When MnCd15As32 (I222) is calculated with HSE06 hybrid DFT, the calculated widest gap near the Fermi level is 0.936 eV, the calculated gap between filled and empty levels is 0.936 eV and the largest spin moment on one atom is 4.611 μB.
When Cr_V in O6Ti2V (C222) (1 in 4) is calculated with HISS, the net spin moment of the cell is 5 μB and the largest spin moment on one atom is 1.605 μB.